Relaxed structures from a DFT study of an O vacancy holding one H in amorphous In-Ga-Mg oxide (In:Ga:Mg = 1:1:1)

They can include metastable forms and reference structures, such as a clean host or a free molecule. Learned potentials proposed many of the starting structures, and made any amorphous part.

A periodic cell (Ga22HIn22Mg22O87, charge +1), relaxed in r2SCAN:
154
Lattice="12.3275 0 0 0 12.3275 0 0 0 12.3275" pbc="T T T"
O 9.05 11.27 0.043
O 11.18 3.537 0.236
Mg 7.695 1.461 0.521
In 1.039 3.218 0.468
Mg 3.172 9.13 0.479
O 4.183 0.07 0.718
In 4.174 3.877 0.814
O 6.508 9.946 0.8
In 11.288 5.599 0.888
O 4.438 7.681 0.919
In 6.552 7.766 0.914
Mg 2.293 12.21 0.881
O 5.821 2.399 0.996
Mg 2.396 6.566 1.033
O 11.16 0.895 1.258
O 0.962 5.189 1.263
Ga 10.247 8.609 1.252
O 7.201 5.366 1.37
O 8.604 7.93 1.488
O 11.494 10.043 1.561
O 2.607 3.015 1.91
O 11.489 7.4 1.923
In 10.095 11.603 1.882
O 8.554 2.392 2.033
Mg 5.264 0.683 2.135
Mg 10.371 3.101 2.123
O 7.177 0.142 2.267
O 2.396 9.35 2.277
Ga 7.23 10.66 2.308
In 6.867 3.684 2.476
O 9.956 5.066 2.536
O 12.323 3.052 2.636
Mg 8.364 6.409 2.71
O 1.385 12.071 2.696
O 4.856 4.328 2.806
Mg 0.704 10.141 2.944
O 8.893 10.227 2.948
O 6.417 7.305 3.026
O 2.707 6.35 3.061
In 12.251 1.134 3.254
In 1.394 4.555 3.326
Mg 3.747 2.789 3.513
H 6.051 10.242 3.45
Mg 4.714 6.167 3.571
Ga 2.595 8.158 3.631
Ga 11.707 7.22 3.748
O 10.272 0.316 3.833
O 4.241 0.913 3.798
In 8.377 1.394 3.94
Ga 5.896 8.716 4.037
O 0.767 8.327 4.168
O 9.998 7.84 4.32
O 6.89 2.902 4.379
O 10.002 2.962 4.407
Ga 10.05 4.838 4.422
O 12.018 5.513 4.386
Ga 9.866 9.675 4.446
O 11.573 10.406 4.425
O 4.235 8.137 4.54
Mg 2.379 12.189 4.467
O 8.284 5.615 4.589
O 2.502 3.473 4.793
O 2.041 10.341 5.203
O 0.352 0.652 5.271
O 7.295 0.333 5.423
O 5.168 5.738 5.545
O 6.917 8.637 5.586
In 5.156 0.595 5.675
Ga 0.432 9.593 5.75
Ga 11.032 12 5.65
O 9.235 10.766 5.778
In 6.879 4.388 5.918
O 5.147 10.786 5.939
In 8.532 7.26 5.958
Mg 7.127 10.69 6.058
O 3.061 0.405 6.309
In 3.59 4.463 6.289
In 10.469 2.819 6.447
Mg 0.12 5.09 6.421
O 10.361 5.084 6.36
O 2.024 5.71 6.429
Mg 5.209 7.594 6.424
O 5.191 3.26 6.8
In 3.333 10.453 6.834
O 10.069 0.813 6.902
O 0.108 3.172 6.905
O 0.448 8.183 6.894
In 1.424 1.577 6.958
O 11.796 10.769 6.967
Mg 7.881 1.3 7.085
O 8.395 3.243 7.09
O 9.797 8.481 7.072
O 7.489 6.004 7.304
O 3.478 8.126 7.343
Ga 1.774 7.12 7.536
Ga 9.509 10.208 7.573
O 5.851 0.821 7.68
O 7.661 10.646 7.966
Mg 11.289 7.701 8.118
In 9.209 5.058 8.22
O 12.302 5.953 8.195
Ga 4.739 2.186 8.295
O 2.955 2.751 8.296
O 5.939 8.071 8.459
O 2.354 10.437 8.64
O 0.636 0.665 8.779
Mg 10.202 0.658 8.928
O 8.274 1.244 9.042
In 0.285 10.835 8.965
O 9.705 6.906 9.145
Ga 4.021 7.677 9.078
O 10.235 10.975 9.119
Mg 6.528 6.246 9.159
Ga 6.842 9.476 9.178
Mg 6.673 0.017 9.293
O 2.214 6.812 9.355
O 10.565 3.967 9.52
O 4.608 5.917 9.509
Ga 12.226 4.852 9.632
O 12.291 8.796 9.632
O 7.629 4.62 9.66
Ga 7.541 2.755 9.797
O 3.699 0.458 9.943
O 5.741 2.455 9.857
In 1.998 1.76 10.044
O 5.768 10.721 10.076
Mg 3.115 4.659 10.257
In 3.568 10.729 10.33
O 1.175 3.81 10.451
Ga 1.027 7.562 10.531
O 8.124 9.657 10.549
O 3.95 8.634 10.649
O 10.711 1.368 10.659
Ga 10.321 7.111 10.794
Ga 9.934 10.362 10.921
O 12.037 6.247 10.962
Ga 10.214 3.055 11.098
O 11.76 11.144 11.187
O 6.605 6.805 11.294
O 6.844 0.358 11.421
O 3.447 2.882 11.375
In 4.86 1.285 11.511
O 8.373 2.947 11.525
Mg 4.622 6.855 11.454
O 10.565 8.719 11.709
Ga 7.178 10.869 11.668
In 7.788 5.123 11.753
Ga 11.768 0.526 11.866
O 1.163 1.215 12.024
O 9.643 5.915 11.978
O 2.189 10.664 11.965
O 3.419 5.461 12.068
O 1.516 8.012 12.224
Mg 0.384 9.708 12.182

A periodic cell (Ga22HIn22Mg22O87, charge +1), relaxed in HSE06:
154
Lattice="12.3275 0 0 0 12.3275 0 0 0 12.3275" pbc="T T T"
O 9.059 11.287 0.011
O 11.165 3.518 0.241
Mg 7.668 1.483 0.546
In 1.005 3.197 0.485
Mg 3.168 9.125 0.492
O 4.146 0.093 0.797
In 4.156 3.903 0.825
O 6.54 9.969 0.778
In 11.262 5.575 0.903
O 4.475 7.721 0.925
In 6.58 7.806 0.894
Mg 2.271 12.193 0.901
O 5.8 2.411 1.03
Mg 2.337 6.566 1.029
O 11.177 0.87 1.232
Ga 10.26 8.585 1.234
O 0.931 5.17 1.265
O 7.231 5.321 1.385
O 8.621 7.912 1.482
O 11.486 10.026 1.549
In 10.102 11.597 1.843
O 2.591 3.027 1.892
O 11.493 7.378 1.914
O 8.541 2.388 2.057
Mg 10.359 3.091 2.139
Mg 5.261 0.689 2.175
O 7.161 0.155 2.292
O 2.371 9.345 2.271
Ga 7.235 10.681 2.29
In 6.852 3.676 2.503
O 12.317 3.027 2.644
O 9.965 5.049 2.552
Mg 8.369 6.394 2.706
O 1.36 12.065 2.708
O 4.847 4.332 2.799
Mg 0.689 10.13 2.934
O 8.898 10.239 2.912
O 2.697 6.357 3.039
O 6.433 7.306 2.987
In 12.224 1.115 3.258
In 1.378 4.556 3.312
H 6.063 10.24 3.442
Mg 3.729 2.785 3.486
Mg 4.726 6.196 3.498
Ga 2.587 8.16 3.621
Ga 11.703 7.209 3.742
O 10.262 0.308 3.808
O 4.242 0.932 3.823
In 8.373 1.393 3.955
Ga 5.909 8.698 4.007
O 0.762 8.31 4.169
O 10.006 7.852 4.296
O 6.905 2.931 4.413
O 9.995 2.947 4.43
Ga 10.065 4.821 4.441
O 12.016 5.505 4.387
Ga 9.882 9.683 4.396
O 11.588 10.402 4.413
O 4.237 8.16 4.503
Mg 2.306 12.168 4.494
O 8.321 5.632 4.606
O 2.534 3.537 4.757
O 2.038 10.312 5.21
O 0.339 0.637 5.272
O 7.284 0.316 5.414
O 5.221 5.807 5.468
O 6.933 8.629 5.548
In 5.127 0.5 5.66
Ga 0.423 9.574 5.744
O 9.272 10.753 5.747
Ga 11.02 11.986 5.652
In 6.911 4.426 5.932
In 8.546 7.278 5.953
O 5.154 10.738 5.994
Mg 7.152 10.668 6.031
In 3.636 4.586 6.169
O 3.035 0.363 6.295
Mg 0.137 5.046 6.436
O 10.381 5.035 6.378
O 2.019 5.712 6.432
Mg 5.229 7.638 6.408
In 10.465 2.794 6.465
In 3.314 10.423 6.836
O 10.057 0.799 6.914
O 0.111 3.124 6.89
O 0.474 8.188 6.911
In 1.422 1.536 6.994
O 5.205 3.535 6.952
O 9.848 8.448 7.041
O 11.793 10.755 6.962
Mg 7.835 1.293 7.089
O 8.398 3.237 7.118
O 7.523 6.02 7.309
O 3.495 8.106 7.345
Ga 1.785 7.111 7.546
Ga 9.547 10.17 7.541
O 5.794 0.923 7.605
O 7.718 10.548 7.884
Mg 11.315 7.676 8.112
In 9.218 5.055 8.226
O 0.002 5.931 8.198
Ga 4.74 2.313 8.261
O 2.934 2.674 8.304
O 5.947 8.082 8.47
O 2.361 10.43 8.643
O 0.705 0.628 8.808
Mg 10.086 0.604 8.941
O 8.196 1.22 9.05
In 0.286 10.828 8.957
O 9.735 6.89 9.137
Ga 4.049 7.677 9.082
Ga 6.848 9.528 9.141
O 10.242 10.942 9.107
Mg 6.53 6.255 9.165
Mg 6.421 0.228 9.381
O 2.23 6.814 9.361
O 10.569 3.979 9.539
Ga 12.236 4.844 9.645
O 4.619 5.933 9.556
O 12.302 8.793 9.628
O 7.621 4.623 9.674
O 5.761 2.333 9.842
Ga 7.539 2.768 9.802
O 3.72 0.423 10.041
O 5.773 10.771 10.026
In 2.041 1.751 10.059
Mg 3.1 4.706 10.298
In 3.561 10.709 10.335
O 1.188 3.807 10.467
Ga 1.032 7.563 10.523
O 8.112 9.675 10.535
O 10.701 1.357 10.626
O 3.968 8.644 10.645
Ga 10.343 7.097 10.785
Ga 9.93 10.345 10.905
O 12.052 6.246 10.957
Ga 10.213 3.038 11.093
O 11.764 11.133 11.177
O 6.617 6.796 11.325
O 3.494 2.921 11.366
O 6.792 0.374 11.487
O 8.373 2.947 11.524
Mg 4.631 6.874 11.477
In 4.821 1.294 11.602
Ga 7.191 10.898 11.635
O 10.551 8.708 11.694
Ga 11.771 0.52 11.829
In 7.799 5.128 11.769
O 1.162 1.221 12.015
O 9.656 5.905 11.968
O 2.198 10.658 11.978
O 3.415 5.493 12.101
O 1.517 8.017 12.213
Mg 0.397 9.714 12.178

A periodic cell (Ga22In22Mg22O88), relaxed in r2SCAN:
154
Lattice="12.3275 0 0 0 12.3275 0 0 0 12.3275" pbc="T T T"
O 11.205 3.544 0.22
In 1.079 3.284 0.377
Mg 3.198 9.13 0.522
Mg 7.632 1.527 0.572
O 5.967 2.851 0.665
O 6.558 9.973 0.72
In 4.166 4.023 0.823
In 11.241 5.617 0.873
In 6.588 7.799 0.905
Mg 2.306 6.617 1.046
O 4.456 7.682 0.959
Mg 2.302 12.296 0.968
O 4.177 0.319 1.075
O 11.178 0.944 1.213
O 0.914 5.217 1.261
Ga 10.261 8.667 1.253
O 8.649 7.897 1.418
O 7.223 5.45 1.451
O 11.54 10.088 1.524
In 10.116 11.66 1.808
O 2.589 3.084 1.882
O 11.504 7.428 1.894
O 8.536 2.475 2.055
Mg 10.373 3.119 2.109
O 7.265 0.195 2.2
Ga 7.343 10.674 2.224
O 2.365 9.318 2.293
In 6.848 3.736 2.493
O 9.973 5.088 2.554
Mg 5.219 12.239 2.606
O 12.302 3.066 2.67
Mg 8.394 6.479 2.75
O 1.362 12.087 2.747
O 4.831 4.329 2.828
O 9.02 10.166 2.79
Mg 0.699 10.151 2.947
O 6.43 7.409 3.017
O 2.694 6.348 3.055
In 12.221 1.156 3.272
In 1.407 4.53 3.296
Mg 3.763 2.667 3.427
Mg 4.751 6.239 3.482
O 5.996 10.529 3.473
Ga 11.687 7.184 3.716
Ga 2.557 8.143 3.669
O 10.246 0.332 3.797
In 8.313 1.399 3.931
O 4.145 0.807 3.964
Ga 5.811 8.808 4.005
O 9.963 7.822 4.237
O 0.729 8.299 4.188
O 6.85 2.937 4.4
O 9.968 2.95 4.443
Ga 10.052 4.822 4.439
O 12.015 5.498 4.393
Ga 9.892 9.66 4.362
O 11.588 10.407 4.398
O 8.298 5.629 4.606
O 4.182 8.16 4.56
Mg 2.266 12.195 4.578
O 2.562 3.45 4.741
O 2.007 10.315 5.231
O 0.308 0.653 5.297
O 7.226 0.346 5.443
O 5.228 5.833 5.44
O 6.883 8.633 5.551
Ga 10.971 12.006 5.622
Ga 0.385 9.572 5.745
O 9.253 10.77 5.664
In 5.057 0.458 5.808
In 6.902 4.437 5.922
In 8.496 7.304 5.945
Mg 7.115 10.666 5.93
In 3.635 4.606 6.093
O 5.132 10.723 6.261
O 2.962 0.333 6.42
Mg 0.105 5.067 6.415
O 10.356 5.051 6.381
O 1.997 5.714 6.407
Mg 5.22 7.669 6.408
In 10.425 2.799 6.487
O 10.013 0.79 6.93
O 0.08 3.157 6.912
O 0.481 8.217 6.94
In 3.24 10.37 6.91
In 1.398 1.585 7.025
O 5.201 3.621 6.985
O 9.88 8.465 6.963
O 11.724 10.758 6.958
Mg 7.787 1.278 7.126
O 8.363 3.234 7.139
O 7.495 6.042 7.318
O 3.459 8.098 7.369
Ga 9.581 10.196 7.48
Ga 1.757 7.087 7.568
O 5.759 1.013 7.677
O 7.755 10.533 7.794
Mg 11.292 7.704 8.114
In 9.183 5.074 8.232
O 12.319 5.964 8.183
Ga 4.748 2.445 8.314
O 2.931 2.746 8.366
O 5.927 8.097 8.474
O 2.321 10.419 8.743
O 0.729 0.644 8.839
Mg 10.011 0.603 8.965
In 0.248 10.853 8.976
O 8.131 1.202 9.089
O 9.7 6.937 9.122
Ga 4.041 7.69 9.099
Ga 6.868 9.564 9.067
O 10.243 10.953 9.101
Mg 6.524 6.275 9.193
O 2.202 6.808 9.395
Mg 6.235 0.32 9.483
O 10.561 3.988 9.498
Ga 12.207 4.877 9.632
O 4.603 5.94 9.554
O 12.258 8.804 9.614
O 7.606 4.633 9.688
Ga 7.528 2.778 9.827
O 5.726 2.426 9.911
O 5.791 10.77 10.001
In 2.091 1.726 10.083
O 3.836 0.443 10.157
Mg 3.045 4.742 10.249
O 1.151 3.838 10.449
In 3.599 10.72 10.371
Ga 0.985 7.593 10.533
O 8.125 9.675 10.483
O 10.721 1.382 10.6
O 3.968 8.646 10.681
Ga 10.256 7.105 10.8
Ga 9.939 10.331 10.881
O 12.003 6.274 10.958
Ga 10.234 3.072 11.08
O 11.801 11.153 11.17
O 6.59 6.769 11.328
O 3.379 2.944 11.42
O 6.748 0.387 11.523
O 8.417 2.937 11.518
Mg 4.613 6.875 11.485
Ga 7.203 10.911 11.585
O 10.538 8.713 11.698
Ga 11.786 0.554 11.813
In 4.835 1.403 11.783
In 7.715 5.053 11.831
O 9.61 5.829 11.918
O 1.18 1.229 12.03
O 3.328 5.541 12.064
O 2.294 10.728 12.072
O 1.512 8.075 12.207
Mg 0.458 9.789 12.221
O 9.081 11.296 12.292

A periodic cell (Ga22HIn22Mg22O87, net moment 1 μB), relaxed in r2SCAN:
154
Lattice="12.3275 0 0 0 12.3275 0 0 0 12.3275" pbc="T T T"
O 11.219 3.536 0.288
In 1.046 3.244 0.46
Mg 3.237 9.119 0.478
Mg 7.698 1.589 0.554
O 6.401 10.113 0.623
Mg 2.245 12.31 0.716
O 5.901 2.664 0.793
In 4.19 3.982 0.859
In 11.286 5.652 0.924
In 6.662 7.985 0.877
Mg 2.373 6.544 1.031
O 4.526 7.708 0.957
O 4.263 12.274 1.115
O 8.72 7.71 1.213
O 11.037 0.804 1.289
O 0.96 5.193 1.325
O 7.172 5.332 1.424
Ga 10.24 8.754 1.387
O 11.623 10.159 1.473
Ga 6.034 11.508 1.834
In 9.692 11.637 1.849
O 2.622 3.008 1.901
O 11.515 7.464 1.948
O 7.626 0.118 2.081
O 8.548 2.516 2.092
Mg 10.395 3.133 2.178
O 2.732 9.618 2.41
In 6.82 3.669 2.533
O 10.017 5.099 2.561
Mg 8.37 6.392 2.644
O 0.025 2.959 2.66
O 9.246 9.831 2.728
O 1.552 12.082 2.711
Mg 3.556 11.414 2.841
O 4.822 4.298 2.871
Mg 0.731 10.162 2.862
O 2.796 6.419 3.017
O 6.544 7.37 2.956
In 12.177 1 3.171
In 1.443 4.464 3.325
Mg 3.777 2.564 3.44
Mg 4.853 6.26 3.426
H 6.05 10.306 3.381
Ga 2.751 8.201 3.632
Ga 11.86 7.216 3.748
O 10.218 0.295 3.867
In 8.341 1.402 3.94
Ga 6.078 8.813 3.947
O 3.917 0.662 4.021
O 0.922 8.388 4.076
Ga 10.051 9.661 4.344
O 9.999 2.997 4.431
Ga 10.092 4.878 4.442
O 12.128 5.499 4.384
O 11.735 10.461 4.411
O 6.834 2.899 4.461
O 10.222 7.816 4.456
O 4.377 8.219 4.507
O 8.335 5.658 4.58
O 2.623 3.434 4.764
Mg 2.102 0.051 4.861
O 0.288 0.757 5.281
O 2.125 10.431 5.266
O 7.261 0.321 5.427
O 5.305 5.865 5.408
O 7.021 8.642 5.559
In 5.094 0.488 5.742
Ga 0.506 9.639 5.749
O 9.353 10.735 5.677
Ga 11.003 12.026 5.66
In 6.961 4.469 5.931
Mg 7.206 10.673 5.945
In 3.707 4.662 6.045
In 8.64 7.299 5.956
O 5.19 10.746 6.127
Mg 0.145 5.128 6.425
O 10.403 5.111 6.367
O 2.053 5.733 6.411
Mg 5.29 7.717 6.353
In 10.472 2.819 6.46
O 3.006 0.45 6.587
O 0.101 3.23 6.947
O 0.508 8.208 6.868
In 3.355 10.409 6.939
O 10.041 0.819 6.95
O 5.236 3.684 7.015
O 11.868 10.819 6.962
Mg 7.829 1.306 7.112
In 1.441 1.716 7.129
O 8.423 3.259 7.118
O 9.879 8.478 7.124
O 7.58 6.059 7.32
O 3.511 8.123 7.347
Ga 9.57 10.21 7.51
O 5.778 1.04 7.64
Ga 1.804 7.118 7.559
O 7.759 10.616 7.811
O 0.055 5.995 8.209
Mg 11.36 7.739 8.164
Ga 4.776 2.47 8.305
In 9.247 5.084 8.256
O 5.957 8.11 8.431
O 2.977 2.838 8.494
O 2.368 10.444 8.72
O 0.712 0.716 8.866
Mg 10.046 0.644 8.994
Ga 6.872 9.58 9.045
In 0.302 10.907 8.985
O 8.153 1.244 9.086
Ga 4.091 7.67 9.084
O 10.27 10.976 9.073
Mg 6.581 6.303 9.169
O 9.795 6.91 9.185
Mg 6.332 0.332 9.439
O 2.267 6.833 9.384
O 10.624 3.985 9.508
O 4.667 5.934 9.561
O 7.63 4.652 9.685
Ga 12.255 4.903 9.662
O 0.041 8.833 9.662
O 5.736 2.389 9.922
Ga 7.534 2.806 9.854
O 5.78 10.819 9.901
In 2.047 1.758 10.148
Mg 3.117 4.678 10.237
O 3.717 0.419 10.305
O 8.13 9.634 10.447
In 3.637 10.685 10.354
O 1.181 3.85 10.504
Ga 1.084 7.593 10.57
O 10.674 1.419 10.665
O 4.007 8.624 10.676
Ga 9.992 10.289 10.831
Ga 10.321 7.11 10.869
O 12.092 6.295 11
Ga 10.247 3.141 11.124
O 11.818 11.175 11.099
O 6.66 6.855 11.311
O 6.76 0.382 11.547
O 3.386 2.873 11.509
O 8.411 2.983 11.538
Mg 4.696 6.864 11.496
Ga 7.312 10.917 11.565
O 10.592 8.728 11.738
In 4.852 1.338 11.807
In 7.769 5.154 11.822
Ga 11.648 0.501 11.891
O 9.733 5.688 11.851
O 2.254 10.664 12.011
O 1.062 1.222 12.058
O 3.417 5.506 12.058
O 9.124 11.314 12.139
Mg 0.366 9.738 12.15
O 1.567 8.049 12.288

A periodic cell (Ga22HIn22Mg22O87, net moment 1 μB), relaxed in HSE06:
154
Lattice="12.3275 0 0 0 12.3275 0 0 0 12.3275" pbc="T T T"
Mg 2.503 0.05 0.184
O 11.159 3.537 0.325
Mg 7.706 1.582 0.549
Mg 3.239 9.084 0.504
In 0.929 3.192 0.593
O 5.925 2.669 0.735
O 6.431 10.131 0.659
In 4.167 3.95 0.811
In 6.685 7.998 0.894
In 11.232 5.658 0.957
Mg 2.295 6.52 1.042
O 4.584 7.748 0.976
O 4.329 0.001 1.062
O 11.068 0.781 1.317
O 8.718 7.724 1.258
O 0.9 5.177 1.355
O 7.21 5.304 1.435
Ga 10.242 8.759 1.405
O 11.625 10.134 1.488
O 2.608 3.001 1.843
Ga 6.005 11.514 1.878
In 9.72 11.646 1.912
O 7.631 0.107 2.031
O 11.49 7.454 1.977
O 8.541 2.507 2.093
Mg 10.373 3.147 2.242
O 2.714 9.642 2.404
In 6.793 3.65 2.507
O 10.011 5.105 2.603
O 0.024 2.955 2.69
Mg 8.356 6.384 2.668
Mg 3.425 11.541 2.684
O 4.807 4.285 2.811
O 9.273 9.84 2.76
Mg 0.721 10.179 2.888
O 1.493 12.067 2.867
O 2.777 6.449 3.004
O 6.546 7.362 2.965
In 12.19 0.996 3.207
In 1.424 4.516 3.345
Mg 3.729 2.574 3.399
Mg 4.842 6.266 3.382
H 6.188 10.292 3.44
Ga 2.751 8.24 3.628
Ga 11.855 7.233 3.776
O 10.226 0.309 3.884
In 8.35 1.421 3.927
O 3.907 0.689 3.983
Ga 6.083 8.8 3.962
O 0.919 8.397 4.076
O 6.859 2.932 4.444
O 10.006 3.012 4.429
O 12.131 5.515 4.407
Ga 10.049 9.657 4.384
Ga 10.091 4.897 4.482
O 10.238 7.825 4.525
O 4.378 8.218 4.495
O 11.725 10.456 4.456
O 8.354 5.69 4.623
O 2.633 3.501 4.712
Mg 2.094 12.302 4.858
O 0.291 0.743 5.325
O 2.126 10.373 5.325
O 7.283 0.319 5.367
O 5.305 5.866 5.375
O 7.012 8.633 5.586
In 5.106 0.451 5.658
O 9.349 10.729 5.714
Ga 11.02 12.007 5.686
Ga 0.506 9.622 5.783
In 6.961 4.483 5.923
Mg 7.207 10.678 5.944
In 3.714 4.685 6.011
In 8.618 7.316 6.001
O 5.201 10.736 6.09
Mg 5.27 7.714 6.344
In 10.508 2.812 6.439
O 10.43 5.08 6.394
Mg 0.166 5.104 6.458
O 2.068 5.715 6.459
O 3.024 0.399 6.555
O 10.065 0.829 6.938
O 0.13 3.194 6.932
O 0.488 8.168 6.866
Mg 7.869 1.334 7.039
O 5.226 3.744 7.028
In 3.39 10.432 6.95
O 11.87 10.806 6.993
In 1.431 1.635 7.122
O 8.447 3.272 7.079
O 9.824 8.488 7.194
O 7.582 6.039 7.336
O 3.517 8.115 7.372
O 5.824 1.062 7.52
Ga 9.522 10.223 7.549
Ga 1.804 7.117 7.579
O 7.72 10.683 7.837
Ga 4.788 2.438 8.218
O 0.061 5.985 8.227
Mg 11.345 7.719 8.161
In 9.239 5.047 8.256
O 2.979 2.683 8.411
O 5.968 8.099 8.451
O 2.343 10.464 8.691
O 0.684 0.722 8.882
Mg 10.104 0.665 8.977
O 8.216 1.272 9.017
Ga 6.768 9.64 9.047
In 0.299 10.903 8.993
Ga 4.107 7.657 9.098
O 10.257 10.988 9.094
Mg 6.584 6.296 9.184
O 9.8 6.855 9.186
Mg 6.497 0.242 9.267
O 2.264 6.846 9.407
O 10.622 3.97 9.539
O 4.673 5.938 9.602
O 5.53 10.908 9.571
O 7.609 4.617 9.691
Ga 12.241 4.909 9.681
O 0.022 8.826 9.656
O 5.762 2.25 9.822
Ga 7.54 2.774 9.837
In 1.992 1.878 10.13
Mg 3.118 4.762 10.31
In 3.594 10.641 10.312
O 8.033 9.765 10.44
O 1.199 3.887 10.502
Ga 1.06 7.596 10.575
O 3.406 0.366 10.703
O 10.664 1.389 10.697
O 4.039 8.616 10.681
Ga 10.03 10.293 10.833
Ga 10.314 7.093 10.864
O 12.077 6.294 11.012
Ga 10.236 3.11 11.139
O 11.849 11.157 11.112
O 6.68 6.843 11.336
O 6.821 0.35 11.448
O 3.525 2.955 11.367
O 8.399 2.962 11.523
Mg 4.716 6.883 11.533
In 4.952 1.38 11.679
O 10.531 8.716 11.725
Ga 7.443 10.961 11.718
In 7.764 5.137 11.827
Ga 11.652 0.476 11.918
O 9.713 5.703 11.874
O 1.031 1.275 12.041
O 2.256 10.566 12.004
O 3.419 5.551 12.115
Mg 0.401 9.745 12.205
O 9.224 11.294 12.195
O 1.55 8.024 12.296

A periodic cell (Ga22HIn22Mg22O87, charge -1), relaxed in r2SCAN:
154
Lattice="12.3275 0 0 0 12.3275 0 0 0 12.3275" pbc="T T T"
O 11.214 3.534 0.255
In 1.072 3.288 0.412
Mg 3.19 9.159 0.44
Mg 7.635 1.494 0.598
Mg 1.959 12.244 0.687
O 5.869 2.608 0.822
In 4.21 3.987 0.846
O 6.513 10.06 0.819
O 3.81 0.146 0.945
In 11.263 5.639 0.925
O 4.489 7.744 0.936
In 6.64 7.923 0.901
Mg 2.393 6.568 1.03
O 8.717 7.656 1.22
O 11.074 0.878 1.3
O 0.947 5.235 1.292
O 7.158 5.277 1.413
Ga 10.219 8.716 1.398
O 11.638 10.155 1.465
O 2.592 3.122 1.903
O 11.506 7.454 1.944
In 9.903 11.606 1.909
O 8.517 2.461 2.089
Mg 10.38 3.087 2.12
O 7.879 12.274 2.246
O 2.761 9.725 2.376
In 6.8 3.626 2.544
O 9.998 5.053 2.544
Ga 6.651 10.876 2.546
Mg 8.35 6.337 2.644
Mg 3.675 11.614 2.633
O 0.005 3.031 2.666
O 9.305 9.794 2.736
O 1.459 12.101 2.742
H 5.478 11.901 2.752
O 4.823 4.311 2.873
Mg 0.749 10.18 2.875
O 2.808 6.473 3.01
O 6.558 7.307 2.967
In 12.216 1.104 3.247
In 1.449 4.527 3.3
Mg 3.728 2.61 3.426
Mg 4.858 6.29 3.45
Ga 2.814 8.292 3.587
Ga 11.893 7.234 3.744
O 10.311 0.306 3.914
Ga 6.203 8.889 3.861
O 3.842 0.743 4.027
In 8.384 1.362 3.951
O 0.961 8.402 4.037
O 10.009 2.972 4.437
Ga 10.108 4.855 4.427
O 12.124 5.512 4.379
O 4.454 8.275 4.428
Ga 10.06 9.617 4.383
O 11.737 10.427 4.432
O 6.845 2.873 4.478
O 10.241 7.778 4.461
O 8.344 5.625 4.58
O 2.601 3.49 4.761
Mg 2.122 12.314 4.829
O 0.328 0.74 5.336
O 2.127 10.395 5.307
O 7.264 0.307 5.424
O 5.288 5.88 5.414
O 7.036 8.614 5.552
In 5.089 0.503 5.69
O 9.344 10.727 5.667
Ga 11.014 12.019 5.678
Ga 0.512 9.638 5.773
In 6.949 4.464 5.927
Mg 7.195 10.651 5.937
In 8.633 7.276 5.95
In 3.694 4.681 6.061
O 5.189 10.76 6.071
Mg 5.284 7.766 6.282
Mg 0.139 5.13 6.432
O 10.398 5.095 6.363
O 2.039 5.751 6.423
In 10.46 2.815 6.479
O 3.013 0.42 6.584
O 0.095 3.225 6.94
O 0.485 8.198 6.87
O 10.026 0.812 6.956
O 5.231 3.735 7.047
In 3.384 10.472 6.967
O 11.831 10.806 6.98
Mg 7.776 1.314 7.111
In 1.433 1.693 7.104
O 8.415 3.252 7.127
O 9.894 8.46 7.096
O 7.577 6.043 7.319
O 3.525 8.145 7.328
Ga 1.823 7.157 7.543
Ga 9.553 10.182 7.497
O 5.751 1.081 7.594
O 7.755 10.568 7.8
O 0.021 6 8.211
Mg 11.349 7.739 8.177
Ga 4.749 2.484 8.298
In 9.233 5.083 8.256
O 2.948 2.861 8.448
O 5.967 8.104 8.447
O 2.285 10.413 8.68
O 0.699 0.723 8.857
Mg 9.956 0.621 8.983
In 0.258 10.928 9.001
O 8.076 1.22 9.085
Ga 4.111 7.708 9.069
Ga 6.791 9.64 9.062
O 10.222 10.956 9.077
Mg 6.565 6.295 9.153
O 9.753 6.932 9.19
Mg 6.193 0.336 9.447
O 2.257 6.862 9.364
O 10.602 3.998 9.503
O 4.65 5.956 9.559
O 5.524 10.843 9.583
O 7.612 4.635 9.687
Ga 12.232 4.915 9.658
O 0.005 8.847 9.709
O 5.688 2.397 9.928
Ga 7.484 2.782 9.869
In 2.041 1.78 10.12
O 3.718 0.468 10.188
Mg 3.117 4.695 10.238
In 3.533 10.728 10.311
O 1.176 3.886 10.482
O 7.997 9.778 10.517
O 10.588 1.437 10.627
Ga 1.082 7.592 10.565
O 3.976 8.652 10.669
Ga 9.926 10.326 10.84
Ga 10.295 7.11 10.872
O 12.065 6.311 10.993
Ga 10.195 3.163 11.114
O 11.745 11.213 11.105
O 6.641 6.842 11.322
O 6.681 0.326 11.544
O 3.35 2.911 11.496
Mg 4.672 6.897 11.48
O 8.366 2.953 11.554
O 10.517 8.747 11.736
In 7.745 5.131 11.814
O 9.715 5.665 11.835
Ga 7.361 10.967 11.815
Ga 11.574 0.563 11.861
In 4.738 1.28 11.865
O 2.112 10.633 11.911
O 0.984 1.276 11.986
O 3.427 5.519 12.058
Mg 0.282 9.704 12.082
O 9.172 11.371 12.207
O 1.54 8.039 12.289
